DFT (r2SCAN) run on rhombohedral BaTiO3 (R3m), Sr substituting for Ti, 1 in 7 finished: net magnetic moment of the simulation cell (spin only) = 1.999 Bohr magnetons, maximum local spin moment = 0.138 Bohr magnetons
r²SCAN+SOC run on CaIrSn3 (I4mm), (100) surface, 7.1 Å film (remark: doubtful: the cells may differ in a second way, such as a distortion that only some of them made, so their differences needn't come from the stated change) finished: WF = 4.17 eV